DFT results

MACE-MPA-0 (machine-learned potential) run on orthorhombic Si2CGe in No. 42, -1.6% uniaxial strain along [001] finished: elastic strain energy = 0.940 meV per atom, longitudinal stress in uniaxial tension (+) or compression (−) = -1.175 GPa
DFT-r2SCAN run on 2H-carborundum, -0.5% uniaxial strain along [11-20] finished: elastic strain energy = 0.428 meV per atom, longitudinal stress in uniaxial tension (+) or compression (−) = -2.595 GPa